Simulation summary

FDTD predicts that cubic SrVO₃ (space group #221) (wavelength: 1064, diameter: 100, height: 30) has an absorption efficiency at 1064 nm of 2.72, a wavelength of the disc's resonance of 1144 nm and a disc's absorption efficiency at its resonance of 5.95.

DFT-r2SCAN gives zinc-blende ZnS (space group #216) an energy to dissolve one formula unit of the magnesium compound in the host of 164 meV per formula unit, an energy to dissolve one formula unit of the host in the rock-salt magnesium compound of 715 meV per formula unit and an energy of the random half-and-half alloy on the host's lattice, above the two compounds of 57 meV per formula unit.

In the lab, ZnO (P63mc) shows a saturation moment per atom of 0.0045 μB (298 K, defect-induced, 480 nm sputtered oxygen-tuned film; thicker films diamagnetic, SQUID magnetometry). DFT-r2SCAN gives zinc oxide a magnetic moment of 0.00 μB per atom.

r2SCAN+rVV10 gives POCl₂F (space group #36) a density of 2.08 g/cm³ and a cohesive energy of 3.70 eV/atom.